Calculated properties

- CH3NCH adsorbate on Mo5Si3(110), Si-terminated: RPBE//rev-vdW-DF2 (remark: the same calculation in rev-vdW-DF2 missed its lab check) formation energy taking CH4(g), NH3(g) and H2(g) as reference states 2.69 eV
- clean RuAl(110), surface Ru atom (bonded to 6 Al and 4 Ru, and to N of the adsorbate; 0.1 Å above the adsorbate-free surface's top heavy atom; one of 2 alike) beside adsorbed atomic N, coverage 1.00 per nm²: r2SCAN+rVV10 shortest Ru–Al bond 2.59 Å, longest Ru-Al bond distance 2.70 Å, minimum Ru–Ru bond length 2.86 Å, maximum Ru–Ru bond length 3.00 Å, surface–adsorbate Ru–N bond length 1.85 Å
- Cl-covered Ag(100) at a coverage of 9.0 Cl atoms/nm², starting from the clean surface, reaction 1/2 Cl2(g) → Cl(surface), 1.33 nm² cell: RPBE//r2SCAN+rVV10 (remark: r2SCAN+rVV10 missed its lab check; a rebuilt layer, which a real surface needn't reach) mean energy change of the reaction on going from zero to this coverage -1.05 eV, average reaction energy from 6.0 per nm² to this coverage -0.49 eV
- O on an inner site of S in free-standing monolayer TiS3: HSE06 (remark: a lower bound, as the guest's own compounds aren't counted; not checked against measurements) ΔE_f, neutral charge state, Ti-rich, O supplied by O2 gas -2.92 eV, ΔE_f, neutral charge state, S-rich, O supplied by O2 gas -1.42 eV
- InGaZnO4 in P2/m, In vacancy (VIn), Ga and Zn ordered in rows, charge 0, spin 1/2, on the In site with 6 O at a mean 2.19 Å, about C1 symmetry, nucleus: Ga with 4 O at 1.80 to 1.97 Å, 2.31 Å from the atom with the most spin: PBEsol on HSE06 geometries (remark: the state is in doubt) nuclear quadrupole coupling constant (NQCC) of gallium-69 30.3 MHz, ∫(ρ↑ − ρ↓) dV over the atom's Voronoi cell -0.001 electrons
- substitutional Y on the Ti site in amorphous Ti42C17N41, mean over sites: PBEsol on r2SCAN geometries (remark: not checked against measurements; a learned potential made the glass; some hops differ from the host atom's; some hops end in hardly any well; sites were chosen for an easy hop of the host's atom) excess activation energy of vacancy-mediated hopping over Ti's own (hop barrier difference less vacancy binding) -1.60 eV
- Si(nPr)Cl3 adsorbed on bare Ru(0001), coverage 0.99 per nm², intact: vdW-DF2 (remark: the same calculation in r2SCAN+rVV10 missed its lab check; at best metastable, as a reacted form is lower in r2SCAN+rVV10) E_slab+ads − E_slab − E_ads,free -0.59 eV
- BOC(CH3)(CHC(CH3)(O)) adsorbed on Co(0001): r2SCAN+rVV10//rev-vdW-DF2 (remark: the same calculation in rev-vdW-DF2 missed its lab check; some starts fell apart, so it may be short-lived) formation energy w.r.t. BH3(g) + H2O(g) + CH4(g) + H2(g) 3.50 eV
- BN in F-43m, Sn on B's site, charge +1: r²SCAN Sn off-site displacement Δr 0.00 Å
- orthorhombic antipolar Hf0.5Zr0.5O2 (space group No. 61, Pbca) containing samarium on 12.5% of its cation sites and charge-balancing oxygen vacancies on 3.12% of its O sites, stress-free, one quasi-random Hf14Zr14Sm4O62 cell: r2SCAN+rVV10 (remark: not checked against measurements; the polar phase is strongly distorted) E − E_Pca2_1 -1.3 meV per formula unit
- wurtzite GaN, O replacing N (ON), charge +1, no free-carrier scattering, 1e20 defects/cm³: r2SCAN + T-matrix and Boltzmann transport (remark: this method missed its lab check on dopants that give free carriers; the defect's scattering is probably a little low) κ_lat perpendicular to c at room temperature 198 W/mK, lattice thermal conductivity along the c axis at room temperature 194 W/mK
- Cu in Fm-3m, suspended (100)-oriented film, 1.79 nm in thickness,, 10 atomic layers: r²SCAN g(E_F), electronic density of states per atom at the Fermi level 0.288 states/(eV atom)